DFT results

We ran PBEsol on Ti5Rh4Pd in P4/mmm and found that its K0 is 199 GPa.

When the (0001) face of Ta3Se4 in P6_3/m (8.5 Å thick film) is calculated with PBEsol, the work function is 4.25 eV.

We ran r2SCAN+D3(BJ) on the neutral point defect V_Se (site 5 of 6) in In3Ga5Se6S2 in Pm (32-atom cell, chemical potentials of the pure elements) and found that its E_form is 2.28 eV.

When the point defect K_La in T′-phase La2CuO4 (1 out of 10) is calculated with PBEsol, the electronic density of states near the Fermi level (within about 0.4 eV) is 0.740 states/eV per atom.

When K2PbSeTe in P2_1/m is calculated with PET-OMAD-S (machine-learned potential), the enthalpy of formation is -0.81 eV/atom.

We ran r2SCAN+D3(BJ)+SOC on NbZn in P4/nmm and found that its electronic density of states near the Fermi level (within about 0.4 eV) is 0.790 states/eV per atom.

We ran PBEsol on the neutral point defect V_Al (next to 2 As and 2 P) in Ga2AlP2As in Pmm2 (24-atom cell, chemical potentials of the pure elements) and found that its E_form is 4.11 eV.

When the (0001) face of Sr2PtSn6 in P-3m1 (12.0 Å thick film) is calculated with LDA (remark: doubtful: it includes the strain energy of another functional's geometry), the surface energy per unit area is 0.76 J/m².